First-principles data

formula; case; method; remark; result
amorphous SiO2 with a methylated surface, used as a model of SiOCH, having 2.8 Si-CH3 and 1.4 OH per square nanometer; MoO2Br2 adsorbed, 1.45 nm² cell; transition-state theory on rev-vdW-DF2//r2SCAN+rVV10; "not checked against measurements; one patch of a glass that a learned potential made; the slab may have a lower form"; "Arrhenius activation energy of molecular desorption (250 °C) 0.51 eV; log10 of the rate constant of molecular desorption in s⁻¹ (150 °C) 11.3; log10 of the rate constant of molecular desorption in s⁻¹ (250 °C) 12.5"
β-Si3N4(0001) surface with OH and NH densities of 6.0 and 6.0 nm⁻², respectively; (2,4-dimethylpentadienyl)(ethylcyclopentadienyl)ruthenium adsorbed, 1.50 nm² cell; transition-state theory on optB88-vdW//r2SCAN+rVV10; "not checked against measurements; the slab has a lower form"; "Arrhenius activation energy of molecular desorption (250 °C) 1.01 eV; log10 of the rate constant of molecular desorption in s⁻¹ (150 °C) 5.9; log10 of the rate constant of molecular desorption in s⁻¹ (250 °C) 8.2; log10 of the rate constant of molecular desorption in s⁻¹ (350 °C) 9.8; log10 of the rate constant of molecular desorption in s⁻¹ (450 °C) 10.9"
bare Ru(0001); "tricarbonyl(1,3-cyclohexadiene)ruthenium adsorbed on a full inhibitor layer of bis(dimethylamino)dimethylsilane (bound by SiMe2(NMe2)2 → SiC6H17N2* + ½ H2; 1.9 per nm²), less one molecule per cell,, 1.57 nm² cell"; transition-state theory on r2SCAN+rVV10; "not checked against measurements; with estimated vibrations"; "Arrhenius activation energy of molecular desorption (250 °C) 3.87 eV; log10 of the prefactor of molecular desorption in s⁻¹ (250 °C) 20.9; log10 of the rate constant of molecular desorption in s⁻¹ (150 °C) -25.2; log10 of the rate constant of molecular desorption in s⁻¹ (250 °C) -16.4; log10 of the rate constant of molecular desorption in s⁻¹ (350 °C) -10.4"
bare W(110); Mo(C6H6)2 adsorbed, 1.13 nm² cell; transition-state theory on r2SCAN+rVV10; "a structure isn't fully relaxed; crowded by its periodic images; the adsorbed molecule has a nearly broken bond"; "Arrhenius activation energy of molecular desorption (250 °C) 5.39 eV; log10 of the prefactor of molecular desorption in s⁻¹ (250 °C) 19.2; log10 of the rate constant of molecular desorption in s⁻¹ (150 °C) -45.0; log10 of the rate constant of molecular desorption in s⁻¹ (250 °C) -32.7; log10 of the rate constant of molecular desorption in s⁻¹ (350 °C) -24.4; log10 of the rate constant of molecular desorption in s⁻¹ (450 °C) -18.4"